First-principles data

formula, space group, functional, bulk modulus B0 [GPa]
Fe2Ir, Cmcm, r²SCAN, 221
KCdInSe3, "Cc, no. 9", r2SCAN+rVV10, 28